According to PBEsol ΔSCF on HSE06 geometries, a Hf atom (bonded to 6 O at 2.04 to 2.24 Å; 2.3 Å from the defect's centre; 3.7 Å into the amorphous HfO2 from the interface) at an O vacancy (charge +1; spin moment 1 μB; 4.1 Å into the amorphous HfO2 from the interface) in a stack of amorphous HfO2 on amorphous Al2O3 (remark: atoms' shifts narrowly missed their lab check; one small model of the interface; includes a wider rearrangement of the stack; includes a move of the unpaired electrons, which photoemission may not show; the frozen core made Hf's shifts 21% too large in test molecules) has a final-state contribution to the Hf 4f core-level shift relative to the mean line inside defect-free amorphous HfO₂ of -0.56 eV.